DFT results

formula  space group  functional  ΔE_mix vs. P4/nmm CoAlGe and P4/nmm CoAlSi [meV/atom]  Voigt-Reuss-Hill Poisson ratio ν_VRH  longitudinal wave speed c_L in a polycrystal [km/s]  polycrystalline shear wave velocity [km/s]  θ_D from the mean sound velocity [K]
Co₄Al₄SiGe₃  I4mm  PBEsol  2.915  0.279  6.275  3.474  482.1